Computed values

According to DFT (r2SCAN), ScCo2Sn (space group Fm-3m) (-1.5% isotropic strain within the (001) plane) has a lowest optical phonon at the zone centre (negative if imaginary) of 186.6 cm⁻¹.
At the DFT-PBEsol level, InGaP2 (space group P3m1) (at 1 GPa) shows a lowest optical phonon at the zone centre (negative if imaginary) of 59.18 cm⁻¹, a mean lattice thermal conductivity at 300 K of 40.42 W/(m K), a lattice thermal conductivity across the c axis at 300 K of 42.48 W/(m K), a lattice thermal conductivity along the c axis at 300 K of 36.30 W/(m K) and a mean lattice thermal conductivity at 300 K with a single isotope of each element of 41.61 W/(m K).
According to PET-OMAD-S (machine-learned potential), ZrTaAl (space group Imma) has a lowest optical phonon at the zone centre (negative if imaginary) of 82.33 cm⁻¹.
According to DFT (r2SCAN), t-ZrO2 (applied [100]–[001] shear of +3%) has a lowest optical phonon at the zone centre (negative if imaginary) of 105.5 cm⁻¹, a mean electronic relative permittivity of 5.066 and a long-wavelength refractive index (mean over directions) of 2.251. When ZrO2 (tetragonal, P42/nmc) is measured, the refractive index is 2.05 (film, visible region, approximate). When unstrained ZrO2 (tetragonal, P42/nmc) is measured, the electronic permittivity is 4.9 (orientation average).
According to PET-OMat-S (machine-learned potential), AgCuIn2S4 (space group I-42m) has a lowest optical phonon at the zone centre (negative if imaginary) of 38.42 cm⁻¹, a mean lattice thermal conductivity at 300 K of 2.047 W/(m K), a lattice thermal conductivity across the c axis at 300 K of 2.178 W/(m K), a lattice thermal conductivity along the c axis at 300 K of 1.784 W/(m K) and a mean lattice thermal conductivity at 300 K with a single isotope of each element of 2.053 W/(m K).
At the DFT (r2SCAN) level, CaTe (space group Pmmn) shows a lowest optical phonon at the zone centre (negative if imaginary) of 20.99 cm⁻¹.
At the DFT (r2SCAN) level, Ca3Se2Te (space group P-3m1) (at 1 GPa) shows a lowest optical phonon at the zone centre (negative if imaginary) of 85.67 cm⁻¹, a mean lattice thermal conductivity at 300 K of 7.664 W/(m K), a lattice thermal conductivity across the c axis at 300 K of 7.627 W/(m K), a lattice thermal conductivity along the c axis at 300 K of 7.738 W/(m K) and a mean lattice thermal conductivity at 300 K with a single isotope of each element of 8.075 W/(m K).
At the DFT-PBEsol level, SrAg2S2 (space group P-3m1) shows a lowest optical phonon at the zone centre (negative if imaginary) of 65.52 cm⁻¹.
At the HSE06+D3(BJ) level, Sn3S4Se2 (space group C2/m) (-1.5% uniaxial strain along [010]) shows a lowest optical phonon at the zone centre (negative if imaginary) of 50.90 cm⁻¹.
At the N12 level, Cs2SiCl5I (space group I4mm) shows a lowest optical phonon at the zone centre (negative if imaginary) of 29.14 cm⁻¹, a mean electronic relative permittivity of 2.729, a long-wavelength refractive index (mean over directions) of 1.652 and a birefringence (extraordinary less ordinary index) of 0.033.
At the DFT (r2SCAN) level, SrThCl6 (space group R-3) shows a lowest optical phonon at the zone centre (negative if imaginary) of 52.01 cm⁻¹.
At the DFT-PBEsol level, chalcopyrite AgGaTe2 shows a lowest optical phonon at the zone centre (negative if imaginary) of 31.19 cm⁻¹, a mean lattice thermal conductivity at 300 K of 2.735 W/(m K), a lattice thermal conductivity across the c axis at 300 K of 2.768 W/(m K) and a mean lattice thermal conductivity at 300 K with a single isotope of each element of 2.752 W/(m K). As measured, AgGaTe2 (I-42d) has a thermal conductivity of 1 W/(m K) (chalcopyrite, 300 K).
At the DFT-PBEsol level, Li5NI2 (space group Immm) shows a lowest optical phonon at the zone centre (negative if imaginary) of 60.54 cm⁻¹, a mean electronic relative permittivity of 4.357, a mean lattice thermal conductivity at 300 K of 2.413 W/(m K), a mean lattice thermal conductivity at 300 K with a single isotope of each element of 2.423 W/(m K) and a long-wavelength refractive index (mean over directions) of 2.087.
According to r²SCAN+D3(BJ), InSiTe3 (space group P-31m) (+1.6% isotropic strain within the (0001) plane) has a lowest optical phonon at the zone centre (negative if imaginary) of 36.65 cm⁻¹.
According to DFT-PBEsol, Ruddlesden-Popper Ba2ZrO4 (space group I4/mmm) has a lowest optical phonon at the zone centre (negative if imaginary) of 78.03 cm⁻¹, a mean electronic relative permittivity of 4.563, a long-wavelength refractive index (mean over directions) of 2.136 and a birefringence (extraordinary less ordinary index) of 0.037.
At the DFT (r2SCAN) level, Sn5SSe2Te2 (space group R3m) (same cell size and shape as Ge5SSe2Te2) shows a lowest optical phonon at the zone centre (negative if imaginary) of 47.35 cm⁻¹.